DFT results

gaseous Si(OEt)2, name: diethoxosilicon; r2SCAN-D4//ωB97X-D3(BJ) (remark: not checked against measurements; more diffuse functions might bind the anion more; the ion is at best metastable); electron affinity E(optimized neutral) − E(optimized anion) -0.02 eV; vertical detachment energy (VDE) of the anion 0.31 eV
the reaction SiH2F* → SiH2* + F* on Mo(110); harmonic transition-state theory on RPBE//rev-vdW-DF2; base-10 logarithm of the forward reaction rate constant in s⁻¹ at 200 °C 3.0; base-10 logarithm of the forward reaction rate constant in s⁻¹ at 300 °C 4.6; base-10 logarithm of the forward reaction rate constant in s⁻¹ at 400 °C 5.7; log10 of the site-normalized backward rate constant in s⁻¹ at unit coverages, 300 °C 7.3
MoO(OH)(a) + H(a) → MoO(a) + H2O(a) on Mo5Si3(110) (Si-terminated); r2SCAN+rVV10//rev-vdW-DF2 (remark: this method puts whole depositions too far uphill); energy of reaction with all species adsorbed separately 1.40 eV
ZnInGaO4 (R3m), B on In's site, ordered model, neutral, B relaxed off the site, like an interstitial beside a vacancy; GGA-PBEsol (remark: its small supercell probably lowers the symmetry); B–O distance for the 3 nearest O atoms among the neighbors of B and of its initial site 1.43 Å; B–O stretching force constant for the 3 nearest O atoms among the neighbors of B and of its initial site 15.2 eV/Å²; length of the 4th to 5th shortest B···O contacts among O atoms neighboring B or its site before relaxation 2.99 Å; k_stretch(B–O) for the 4th–5th closest O to B among those adjacent to it or to its initial site -0.9 eV/Å²; B–O distance (6th nearest O among the neighbors of B and of its original site) 3.00 Å; longitudinal spring constant between boron and its 6th nearest oxygen atom among the neighbors of its relaxed and initial positions -0.8 eV/Å²
hexagonal AsPd2, cell and coordinates from the r²SCAN meta-GGA; GGA-PBEsol; areal ballistic conductance for transport normal to the (0001) plane 0.515 ×10¹⁵ S/m²; areal ballistic conductance for transport normal to the (10-10) plane 0.529 ×10¹⁵ S/m²; areal ballistic conductance for transport normal to the (11-20) plane 0.528 ×10¹⁵ S/m²; areal ballistic conductance for transport normal to the (10-11) plane 0.516 ×10¹⁵ S/m²
β-Si3N4(0001) with 6.0 NH2 and 6.0 NH per nm², etch step (*N)SnF3 + HF(g) → *NH + SnF4(g) (HF breaking the last Sn-N back bond; once the site has reacted with 2 HF; Sn in place of the reacting Si atom; the site also has a dative bond to *NH; the site also has a dative bond to *NH2), 1.50 nm² cell; r2SCAN+rVV10; highest occupied level of the slab relative to the vacuum level before reaction -5.31 eV; E_LUMO (slab, before reaction, vs. vacuum) -1.22 eV; vacuum-referenced energy of the slab's highest occupied state after reaction and desorption of any volatile product -4.52 eV; vacuum-referenced energy of the slab's lowest unoccupied state after reaction and desorption of any volatile product -0.64 eV
SiO2/4H-SiC stack with (0001) and (000-1) interfaces, interstitial H (charge +1; at the interface at the C face (000-1) of 4H-SiC; nearest its centre are H at 0.0 Å, C at 1.1 Å and Si at 1.8 Å) in a stack; PBEsol on HSE06 geometries (remark: atoms' shifts narrowly missed their lab check; one small model of the interface); defect-induced initial-state ΔE_B(O 1s) for one atom at a distance of 3.3 Å from the defect center 0.54 eV; defect-induced initial-state ΔE_B(C 1s) for one atom at a distance of 3.3 Å from the defect center 0.69 eV; defect-induced initial-state ΔE_B(Si 2p) for one atom at a distance of 3.3 Å from the defect center 0.55 eV
Si(100)-(2×1), with one OH and one H on each dimer, and every OH on the same side of the row, surface Si atom (bonded to H and 3 Si; 1.5 Å below the surface's top heavy atom; one of 4 alike); r2SCAN ΔSCF on r2SCAN+rVV10 geometries; vacuum-referenced Si 2p3/2 core-level binding energy calibrated against one experimental peak 103.77 eV; E_B(Si 2p3/2) − E_B(substrate Si 2p3/2) 0.20 eV; initial-state contribution to the substrate-referenced silicon 2p3/2 binding-energy shift -0.06 eV; final-state term of ΔE_B(Si 2p3/2) relative to the substrate peak 0.26 eV
TaN (P-6m2), Ru on N's site; r²SCAN; Ru Bader charge -1.08 e; atomic magnetic moment of ruthenium 0.0 μ_B; defect relaxation volume 16.4 Å^3; minimum Ru-Ta distance 2.30 Å; minimum Ru-N distance 2.71 Å
surface step Al(C2H5)2* + CuCl* → Al(C2H5)2Cl* + Cu* on the aluminum-terminated (001) face of θ-CuAl2; RPBE//rev-vdW-DF2; activation energy relative to the separately adsorbed reactants 0.50 eV
CH3N(CH)NH2 adsorbed on the Ni (111) facet; rev-vdW-DF2 (remark: this method missed its lab check); ΔE_f (vs. CH4(g), NH3(g), H2(g)) 2.83 eV
H/Si(110), reaction H* + H* → H2(g) (recombinative desorption) at two bonded surface atoms (Si-H and Ge-H), A = 1.25 nm² per surface cell; transition-state theory on HSE06-D3(BJ)//r2SCAN+rVV10 (remark: r2SCAN+rVV10 missed its lab check on barriers; a higher saddle may lie on the way; other bonds change too; the surface rearranged as it relaxed); common logarithm of the reaction rate constant over the barrier (s⁻¹) at T = 400 °C -4.2; common logarithm of the reaction rate constant over the barrier (s⁻¹) at T = 600 °C -0.1; common logarithm of the reaction rate constant over the barrier (s⁻¹) at T = 800 °C 2.5; common logarithm of the reaction rate constant over the barrier (s⁻¹) at T = 1000 °C 4.3